Simulation summary

According to LDA on r²SCAN+rVV10 geometries, a t-Hf0.5Zr0.5O2 (101) slab in vacuum (P42/nmc, 6 cation layers) (indexed on a 3.6 × 3.6 × 5.2 Å cell, Hf and Zr in alternate planes, with 2 H2O taken up on each face, doped with 1 Ti for Hf per 45 Å² cell, dopants in the second cation layer at the face with the higher vacuum level before doping) (remark: not checked against measurements) has a dopant solution energy (rutile TiO2 consumed, monoclinic HfO2 formed) of 0.022 eV per Ti.
At the r²SCAN on r²SCAN+rVV10 geometries level, an antipolar Pbca ZrO2 (001) slab in vacuum (6 cation layers) ((hkl) on the 10.1 × 5.3 × 5.1 Å cell, no adsorbates, 1 Ti replacing Zr per 53 Å² in-plane cell, dopants in the mid-film layers) (remark: not checked against measurements) shows a dopant solution energy (rutile TiO2 consumed, monoclinic ZrO2 formed) of 0.499 eV per Ti and a magnitude of the change in the vacuum-level step ΔE_vac due to doping of 0.03 eV.